Formula & System & Method & Remark & Result \\
\hline
Ga on As's site near the interface of pseudomorphic Al0.25Ga0.75As on GaAs(001) & 0.9 Å into the GaAs from interface 1, at a site bonded to 4 Ga & HISS & one site in one model; not converged with the cell's size; the same calculation in HSE06 missed its lab check & disproportionation energy U_eff for 2 D^q → D^(q+1) + D^(q−1), q = +1 0.39 eV; disproportionation energy U_eff for 2 D^q → D^(q+1) + D^(q−1), q = 0 0.27 eV; disproportionation energy U_eff for 2 D^q → D^(q+1) + D^(q−1), q = -1 0.44 eV \\
near-interface Si_C defect in SiO$_2$/4H-SiC(1$\bar{1}$00) & at a depth of 0.7 Å in the 4H-SiC from interface 1, site bound to 4 Si & HSE06 & one site in one model; includes a wider rearrangement of the stack; this method missed its lab check & disproportionation energy U_eff for 2 D^q → D^(q+1) + D^(q−1), q = +3 0.11 eV; disproportionation energy U_eff for 2 D^q → D^(q+1) + D^(q−1), q = +2 0.91 eV \\